Computed values

transition-state theory on HSE06-D3(BJ)//r2SCAN+rVV10 with a CCSD(T) cluster correction predicts that the etch step (*O)3Si(OH) + H2O(g) → (*O)2Si(OH)2 + *OH (H2O breaking the Si-O back bond) on amorphous SiO<sub>2</sub> surface with OSiMe3 and OH coverages of 2.1 and 2.1 nm⁻², respectively (reacting Si initially has O nearest neighbors at 1.60, 1.61, 1.62 and 1.65 Å and loses its bond to the one at 1.65 Å, 1.45 nm² cell) (remark: r2SCAN+rVV10 missed its lab check on barriers; a higher saddle may lie on the way; one patch of a glass that a learned potential made; one site of one small amorphous model) has a decadic logarithm of the barrier-crossing frequency per vacant site in s⁻¹ from the gas at 1 Torr and 25 °C of -18.5, a decadic logarithm of the barrier-crossing frequency per vacant site in s⁻¹ from the gas at 1 Torr and 250 °C of -9.8, a decadic logarithm of the barrier-crossing frequency per vacant site in s⁻¹ from the gas at 1 Torr and 600 °C of -5.0, a log10 k (k in s⁻¹, reaction from the adsorbed state, 25 °C) of -14.9, a log10 k (k in s⁻¹, reaction from the adsorbed state, 250 °C) of -3.4 and a log10 k (k in s⁻¹, reaction from the adsorbed state, 600 °C) of 2.7.
transition-state theory on rev-vdW-DF2//r2SCAN+rVV10 predicts that the reaction SiH3CH3(g) → SiH2CH3* + H* (dissociative adsorption) at two top atoms that surface each other across a trough (bare Si and bare Si) on otherwise H-passivated Si(110) surface (1.25 nm² supercell) (remark: r2SCAN+rVV10 missed its lab check on barriers) has a log10 of the number of barrier crossings per second per free site from the gas at 1 Torr, 400 °C of 4.0, a log10 of the number of barrier crossings per second per free site from the gas at 1 Torr, 600 °C of 3.5, a log10 of the number of barrier crossings per second per free site from the gas at 1 Torr, 800 °C of 3.2 and a log10 of the number of barrier crossings per second per free site from the gas at 1 Torr, 1000 °C of 3.1.